DFT results

r²SCAN run on Ba35GeO36 (space group P3m1) finished: E_f = -2.7 eV/atom
r2SCAN+rVV10 run on Se1 Zn1 (space group P-3m1) finished: area-averaged γ of the equilibrium crystal shape (ECS) = 0.22 J/m2, Wulff shape flatness = 1, elongation of the Wulff polyhedron = 2.29, sphericity of the Wulff shape = 0.80, energy of formation for a particle 5 nanometres in size = -0.654 eV/atom [measured: Se1 Zn1 (F-43m): surface energy = 0.6 J/m² ((110) face, fracture energy, fracture experiments)]
r2SCAN+D4 run on As2 Cl2 La3 (space group R-3m) finished: net spin moment = 0.0 Bohr magnetons per atom
r²SCAN run on Ba2Ir9Al9 (space group P4/nmm) finished: V/N = 17 Å3/atom
HSE06 run on Br1 Ca1 Mg1 Sb1 (space group P63mc) finished: valence-band N_v*K* at the HSE06 level = 1.9, smallest eigenvalue of the HSE06 hole effective mass tensor = 0.29 m_0, HSE06 hole effective mass along the heaviest direction = 4.75 m_0, minimum vertical separation between the two highest valence bands near the VBM (HSE06) = 0.00 eV, assured hole Fermi surface complexity factor (HSE06) = 1.9, assured hole density-of-states effective mass (HSE06) = 0.64 m_0
r²SCAN run on La3 O7 V2 (space group C2/m), neutral O vacancy defect, O-rich limit finished: E_f = 5.7 eV
r2SCAN+rVV10 run on AgSb2Se6 (space group P-31m), (11-22) surface finished: work function = 4.5 eV
r²SCAN run on F24 In3 Li2 Na1 Rh4 (space group R-3) finished: E_f = -2.4 eV/atom
r2SCAN+rVV10 run on F6 Ga1 Hg1 Li1 (space group P-31c) finished: V/N = 12 Å3/atom
r2SCAN+rVV10 run on Ga1 Se1 Si1 (space group R-3m) finished: barrier height for layer gliding = 1.54 meV Å⁻²
PBEsol run on N4 Nb1 Ti2 (space group Cmmm) finished: shear modulus of elasticity = 161 GPa, elastic modulus = 387 GPa
r²SCAN run on B5 Cu3 O9 (space group P212121) finished: ρ = 4.16 g/cm^3, E_hull (compound itself excluded from the hull) = 117 meV/atom, E_coh = 5.94 eV/atom
r2SCAN+D4 run on AlSiTe (space group R-3m) finished: net spin moment = 0.0 Bohr magnetons per atom
r²SCAN run on P2 V1 (space group I4/mcm) finished: V/N = 14 Å3/atom
the study of adsorption in HSE06+D4 (starting from r2SCAN's structures) run on C2 K2 Pt1(10-10) (space group P-3m1), slab: large finished: ΔE_H* (HSE06+D4) = 0.52 eV
HSE06 run on Al1 Co3 O6 (space group R3) finished: calculated band gap E_g = 3.8 eV
r²SCAN run on TaRe3N6 (space group P63/mcm) finished: V/N = 11 Å3/atom
r²SCAN run on Al7 La6 Pd16 (space group Fm-3m) finished: V/N = 19 Å3/atom
r2SCAN+rVV10 run on In8 Mg1 (space group Immm) finished: ρ = 6.99 g/cm^3, E_hull (compound itself excluded from the hull) = 14 meV/atom, E_coh = 2.58 eV/atom, DOS at the Fermi level = 0.39 per eV per atom
r²SCAN run on Ge4 K3 Na3 O1(21-30) (space group P63mc) (remark: perhaps lowered by a distortion) finished: surface formation energy = 0.3 J/m2
r²SCAN run on Cr1 Nb2 O3 (space group P4/mmm) finished: compression modulus = 241 GPa
r2SCAN+rVV10 run on As4 Be1 Hg1 Si2 (space group I-4) finished: net spin moment = 0.0 Bohr magnetons per atom
r²SCAN run on As12 Ga23 P11 Si2(11-20) (space group P3m1) finished: surface formation energy = 0.8 J/m2
r²SCAN run on Al4 N3 Zr6 (space group Cmcm) finished: shear modulus of elasticity = 97 GPa, elastic modulus = 240 GPa